Calculated properties

| Crystal | System | Method | Remark | Result |
|---|---|---|---|---|
| (2×1) Ge(100) with one fluorine atom chemisorbed on each atom of the surface dimers | etch step (*Ge)2(*GeF)GeF + MeOH(g) → (*Ge)2(*GeF)Ge(OCH3) + HF(g) (MeOH replacing F), in-plane cell area of 1.28 nm² | transition-state theory on HSE06-D3(BJ)//r2SCAN+rVV10 with a CCSD(T) cluster correction | r2SCAN+rVV10 missed its lab check on barriers; the products lie above the transition state | log10 of the rate of crossing the barrier in s⁻¹ (from the gas at 1 Torr, per free site, 25 °C) 2.7; log10 of the rate of crossing the barrier in s⁻¹ (from the gas at 1 Torr, per free site, 250 °C) 2.1; log10 of the rate of crossing the barrier in s⁻¹ (from the gas at 1 Torr, per free site, 600 °C) 1.9; log10 of the rate constant of crossing the barrier in s⁻¹ (from the adsorbed state, 25 °C) 3.5; log10 of the rate constant of crossing the barrier in s⁻¹ (from the adsorbed state, 250 °C) 7.2; log10 of the rate constant of crossing the barrier in s⁻¹ (from the adsorbed state, 600 °C) 9.1 |
| β-Si3N4(0001) with 6.0 NH2 and 6.0 NH per nm² | etch step (*N)2(*NH)GeF + HCl(g) → (*N)2GeClF···*NH2 (HCl adding across the Ge-N back bond (to *NH); Ge in place of the reacting Si atom), 1.50 nm² cell | transition-state theory on HSE06-D3(BJ)//r2SCAN+rVV10 with a CCSD(T) cluster correction | r2SCAN+rVV10 missed its lab check on barriers; a higher saddle may lie on the way | log10 of the rate of crossing the barrier in s⁻¹ (from the gas at 1 Torr, per free site, 250 °C) -1.8; log10 of the rate of crossing the barrier in s⁻¹ (from the gas at 1 Torr, per free site, 600 °C) 0.0 |
| OH-terminated α-cristobalite SiO$_2$(101) with 4.9 OH nm⁻² as single silanols | reaction O-SiH2(NHtBu)* + N2O → O-SiH(NHtBu)(OH)* + N2 (oxidant's insertion; following O-H* + SiH2(NHtBu)2 → O-SiH2(NHtBu)* + tBuNH2; the grafted Si is bonded to one O of the surface), simulation cell of area 1.63 nm² | transition-state theory on HSE06-D3(BJ)//r2SCAN+rVV10 with a ωB97M-V cluster correction | not checked against measurements; a lower path may exist | log10 of the rate of crossing the barrier in s⁻¹ (from the gas at 1 Torr, per free site, 100 °C) -21.0; log10 of the rate of crossing the barrier in s⁻¹ (from the gas at 1 Torr, per free site, 200 °C) -15.9; log10 of the rate of crossing the barrier in s⁻¹ (from the gas at 1 Torr, per free site, 300 °C) -12.5; log10 of the rate of crossing the barrier in s⁻¹ (from the gas at 1 Torr, per free site, 400 °C) -10.1; log10 of the rate constant of crossing the barrier in s⁻¹ (from the adsorbed state, 100 °C) -14.3; log10 of the rate constant of crossing the barrier in s⁻¹ (from the adsorbed state, 200 °C) -8.5 |
| (2×1) Si(100) with one chlorine atom chemisorbed on each atom of the surface dimers | etch step FNO(g) → F (held as an anion, near the surface but with no covalent bond to it) + NO (near the surface, with no covalent bond to it), with none of the surface's bonds parted, where the NO is held as a cation (the first reaction of FNO near the Si-Si back bond of (*Si)2(*SiCl)SiCl), in-plane cell area of 1.18 nm² | transition-state theory on HSE06-D3(BJ)//r2SCAN+rVV10 with a ωB97M-V cluster correction | r2SCAN+rVV10 missed its lab check on barriers; a lower path may exist; another bond may react more easily; the saddle may be that of another motion | log10 of the rate of crossing the barrier in s⁻¹ (from the gas at 1 Torr, per free site, 25 °C) 0.7; log10 of the rate of crossing the barrier in s⁻¹ (from the gas at 1 Torr, per free site, 250 °C) 1.2; log10 of the rate of crossing the barrier in s⁻¹ (from the gas at 1 Torr, per free site, 600 °C) 1.6 |